Calculated properties

1. YSI, Se substituting for S in a sheet, 1 in 12: LDA computed widest gap near the Fermi level 2.646 eV, computed gap between filled and empty levels 2.646 eV
2. IrCuAl2 (space group Cmme), (110) surface, 8.6 Å film: r²SCAN mean distance to the nearest neighbour 2.505 Å, distance between the film's outermost nuclei 6.746 Å, shortest distance between two atoms 2.454 Å
3. Sc2AsSe (space group #166), (11-20) surface plane, thickness t = 7.6 Å: PBEsol surface energy 1.26 J/m²
4. In6GaPAs6 (space group Imm2): r²SCAN lattice constant a 4.254 Å, lattice constant b 4.254 Å, lattice constant c 42.15 Å
5. Ca2Pd3Al4Ge (space group P-4m2), Si substituting for Al (site 3 of 3), 12.5% Si: r²SCAN density of states within about 0.4 eV of the Fermi level 0.416 states/eV per atom
6. Ba4ScNb3O12 (space group Im-3m), neutral B interstitial, 40-atom cell, from the pure elements: HSE06 (remark: doubtful: it includes the strain energy of another functional's geometry) defect formation energy 3.81 eV
7. Pd7Cu3 (space group #12), neutral interstitial O atom (O_{i}), 30-atom simulation cell, Pd-rich chemical potentials: r²SCAN defect formation energy 0.80 eV
8. K2NaGaH6 (space group #225): SG4 energy of formation -0.10 eV per atom
9. BaIn2Te4 (space group #125): PBEsol (remark: doubtful) mean electron mass 0.24 electron masses
10. Ca2Au6Sb (space group #164), (10-10) surface plane, thickness t = 16.5 Å: r²SCAN density of states within about 0.2 eV of the Fermi level 0.331 states/eV per atom
11. Rh8ScSn15 (space group #44): SCAN density of states within about 0.4 eV of the Fermi level 0.364 states/eV per atom
12. RhNi3Ge4 (space group #6), neutral Ge monovacancy (V_{Ge}) (site 1 of 4), 32-atom simulation cell, with respect to the elemental phases: vdW-DF2 (remark: doubtful: it includes the strain energy of another functional's geometry) defect formation energy 0.62 eV
13. Sc3InGaN5 (space group #44), (010) surface plane, thickness t = 9.0 Å: LDA ionization potential 4.23 eV
14. BaHfAs2 (space group #12): PBEsol elastic Debye temperature 258.7 K
15. Au3Cu3Ga (space group #176), (0001) surface plane, thickness t = 11.2 Å: BLYP (remark: doubtful: it includes the strain energy of another functional's geometry) surface energy 0.49 J/m²
16. BaLa2SnO6 (space group P21/c), (001) surface, 8.7 Å film: HISS ionization potential 5.13 eV